According to r2SCAN+rVV10, BaAgSb (P63/mmc) has an electron effective mass m* of 0.30 m_0. According to r2SCAN+rVV10, Li3MgTeCl3 (R3m) has a formation energy of -1.72 eV atom⁻¹. At the HSE06 level, Ta2Pt2GaAl (Cmcm) shows a computed bandgap of 0.00 eV. At the r2SCAN level, PdPt2In6 (P-3m1) shows a ρ of 10.01 g/cc, an energy above the convex hull of competing phases of 4 meV/atom, an E_coh of 3.88 eV atom⁻¹ and a density of states at the Fermi level of 0.37 per eV per atom. According to PBEsol, BaAgO2 (P4/mmm) (wavelength: 633, thickness: 200) has a minimum principal-axis plasma energy ħω_p,min of 0.45 eV, a principal plasma energy ratio ħω_p,mid/ħω_p,max of 1, an optical transmission window width above the lowest-energy plasmon of 0.00 eV, a R at 633 nm of 36 %, a −Re(ε)/Im(ε) at a wavelength of 633 nm of 0.00 and a CIELAB L* of 54. According to r2SCAN, from the Fermi surface, ScZr3Cd4 (I4/mmm) has an average plasma frequency ωp of 1.83 eV. At the r2SCAN+rVV10 level, Te3O8 (C2) shows a static εr of 13.2. At the r2SCAN+rVV10 level, AcF3 (actinium fluoride) (P63/mmc) shows a ρ of 7.88 g/cc, an energy above the convex hull of competing phases of 13 meV/atom and an E_coh of 6.24 eV atom⁻¹. When AcF3 (P-3c1) is measured, the density is 7.88 g/cm³ (printed as specific gravity). According to r2SCAN, Rb2CaSnF6 (Fm-3m) has a formation energy of -3.12 eV atom⁻¹. According to r2SCAN, CsSnF3 (cesium tin fluoride) (R3c) has a net magnetization of 0.00 Bohr magnetons per atom. According to r2SCAN, Pt2CuZn (P4/mmm) has a formation energy of -0.41 eV atom⁻¹. According to r2SCAN, Ba2SrSc2O6 (I4/mmm) has a volume per atom of 16.0 Å3/atom.